Simulation summary

Formula	Symmetry	System	Theory	E(ε) − E(0) [meV atom⁻¹]	Average in-plane stress (tensile positive) [GPa]
Na2Al2As3	P21/c	-1.2% biaxial strain in the (010) plane	r2SCAN meta-GGA	1.720	-1.033